monoclinic Al3BP4 [Cm]
functional: GFN1-xTB (tight binding)
modulus of rigidity (Hill average): 41.98 GPa
Young's modulus (Voigt–Reuss–Hill average): 108.0 GPa
Poisson's ratio (Hill): 0.286
hardness (Vickers, empirical estimate): 6.339 GPa
polycrystalline longitudinal sound velocity: 7.713 km/s
polycrystalline transverse sound velocity: 4.224 km/s

Al5B2N7 [R3m]
functional: GGA-PBEsol
modulus of rigidity (Hill average): 107.8 GPa
Young's modulus (Voigt–Reuss–Hill average): 278.8 GPa
C11: 360.8 GPa
C12: 194.8 GPa